First-principles data

a-SiO2 (4.1 OH/nm²), reaction O-H* + Ru(acac)2(CO)2 → O-Ru(acac)(CO)2* + Hacac (Ru(acac)2(CO)2 = bis(acetylacetonato)dicarbonylruthenium) at a full inhibitor layer of bis(dimethylamino)dimethylsilane (bound by SiMe2(NMe2)2 + H* → SiC4H12N* + C2H7N; 2.1 per nm²), A = 1.45 nm², P = 10 Pa by transition-state theory on optB88-vdW//r2SCAN+rVV10 (remark: not checked against measurements; from a constrained structure, not a true saddle; one patch of a glass that a learned potential made; the slab has a lower form; the top may be a constrained point on the way into the layer; with estimated vibrations) → log10(r_net / s⁻¹) per site at 150 °C, competing reactions neglected -15.1, log10(r_net / s⁻¹) per site at 250 °C, competing reactions neglected -12.9, log10(r_net / s⁻¹) per site at 350 °C, competing reactions neglected -11.5
clean TiN(100), reaction MoCl5 → MoCl4* + Cl* at a full inhibitor layer of acetone (bound by acetone → C3H5O* + ½ H2; 3.4 per nm²), less one molecule per cell,, supercell area of 1.78 nm² by r2SCAN+rVV10 (remark: not checked against measurements; from a constrained structure, not a true saddle) → ΔE_TS (vs. separated reactants) -3.38 eV, activation barrier from the adsorbed state 0.95 eV, transition-state energy difference between the inhibited and uninhibited surfaces (inhibited − uninhibited, each at its best site) 2.25 eV
bare Cu(111) slab, reaction [C3H7O]* + HfCl4 → Cl* + [C3H7O]HfCl3 at a full inhibitor layer of isopropanol (bound by iPrOH → C3H7O* + ½ H2; 3.4 per nm²), supercell area of 1.48 nm² by rev-vdW-DF2//r2SCAN+rVV10 (remark: not checked against measurements) → ΔE, separated reactants → separated products -1.00 eV
bare cubic TaN(100), distorted, reaction MoO2Cl2 → MoO2Cl* + Cl* at a full inhibitor layer of pyridine (bound by pyridine → C5H4N* + ½ H2; 5.2 per nm²), less one molecule per cell,, 1.54 nm² cell, gas at 10 Pa by transition-state theory on optB88-vdW//r2SCAN+rVV10 (remark: not checked against measurements; a lower path may exist; from a constrained structure, not a true saddle; its electronic state is in doubt; the ideal slab's distortion is peculiar to this cell; the top may be a constrained point on the way into the layer; with estimated vibrations) → Arrhenius activation energy for reaction from the adsorbed state (400 °C) 2.34 eV, lg(k/s⁻¹) for the reaction starting from the adsorbed state, 400 °C -2.0, log10 of the rate constant of the reverse reaction in s⁻¹ at 400 °C 1.0, log10 of the one-way (forward) rate per site in s⁻¹ at 400 °C, with no reverse reaction -2.0